orthorhombic PtPd5GeSi2 in Amm2 was studied in SevenNet-l3i5 (machine-learned potential) (remark: without LO-TO splitting), where its top zone-centre optical mode equals 380 cm-1.
triclinic La4BiSbAsTe in P-1 was studied in GAM, where its calculated band gap equals 0.00 eV.
The (100) surface plane of tetragonal AgGa2AsSe2 in I-4m2 (8.0 Å thick layer) was studied in r²SCAN+D4, where its electron affinity (EA) equals 4.50 eV.
Within r2SCAN meta-GGA, a neutral F vacancy in AgF3 in Im-3 (32-atom cell, F-rich) is found to have a ΔEf of 1.54 eV.
Within DFT (PBEsol), Pb3SSeTe in C2/m is found to have a calculated smallest valence-to-conduction band gap at the same k-point of 0.246 eV.
Within r2SCAN meta-GGA, a Ga-on-Sn substitution (Ga_{Sn}) in tetragonal magnesium tin nitride in I-42d (1 of 8 replaced) (remark: doubtful) is found to have a cell spin magnetic moment of 0.414 Bohr magnetons and a largest local magnetic moment (spin contribution) of 0.066 Bohr magnetons.
Within HSE06 hybrid DFT, monoclinic intermetallic Ta2V2CrRh in Pm is found to have an electronic DOS in a window of about ±0.4 eV centered on the Fermi energy of 0.452 states/eV per atom and a formation energy referenced to the Cmmm phases of V4CrRh and Ta4CrRh of 36.39 meV/atom.
The (001) surface plane of monoclinic Ca2AgGaN (calcium silver gallium nitride) in P21/m (22.1 Å thick layer) was studied in HSE06 hybrid DFT, where its electronic DOS in a window of about ±0.2 eV centered on the Fermi energy equals 0.239 states/eV per atom.